Ca7Zn24SnO32 (P1), spin polarization neglected by B3LYP => formation energy -1.91 eV per atom
Ge2Te3 (R-3m) by optB86b-vdW => formation energy -0.04 eV per atom
HgCd4Se5 (R3m) by HSE06+D3 => formation energy -0.61 eV per atom
Cs2Pb2Se3 (C2/c) by r²SCAN+rVV10 => formation energy -0.98 eV per atom